Computed values

| formula | symmetry | functional | result |
|---|---|---|---|
| TaVSi | P4/nmm | r²SCAN | formation energy -0.63 eV per atom |
| Cs<sub>2</sub>Sn<sub>5</sub>S<sub>11</sub> | P1 | HSE06 | theoretical lowest direct bandgap 2.26 eV |